First-principles data

At the PBEsol on HSE06 geometries level, Fe on Y's site in cubic Y2O3 (Ia-3) (charge +1, spin 2, on the Y site with 6 O at a mean 2.28 Å, about Ci symmetry, nucleus: Y with 6 O at 2.23 to 2.33 Å, 4.01 Å from the atom with the most spin, mean of 2 alike) (remark: hardly checked against measurements for such a metal; the isotropic part lacks core polarization) shows a ⁸⁹Y Fermi contact coupling a_iso of -0.65 MHz and a ⁸⁹Y dipolar hyperfine coupling constant T (A∥ = A_iso + 2T) of -0.16 MHz. At the hybrid DFT (HSE06) level, Y on La's site next to Zr on La's site in hexagonal La2O3 (P-3m1) (charge 0, spin 1/2, about Cs symmetry, nucleus: Y with 6 O at 2.25 to 2.41 Å, part of the defect, 3.95 Å from the atom with the most spin) (remark: this charge is never the stable one; the isotropic part lacks core polarization) shows a ⁸⁹Y Fermi contact coupling a_iso of -6.25 MHz and a ⁸⁹Y dipolar hyperfine coupling constant T (A∥ = A_iso + 2T) of -0.24 MHz. At the hybrid DFT (HSE06) level, the complex formed by a Ti dopant on a Hf site and an Y dopant on a Hf site in baddeleyite-type hafnium oxide (charge 0, spin 1/2, about C1 symmetry, nucleus: Y with 7 O at 2.15 to 2.46 Å, part of the defect, 4.54 Å from the atom with the most spin) (remark: a lower, rearranged state exists; the isotropic part lacks core polarization) shows a ⁸⁹Y Fermi contact coupling a_iso of -6.48 MHz and a ⁸⁹Y dipolar hyperfine coupling constant T (A∥ = A_iso + 2T) of -1.49 MHz.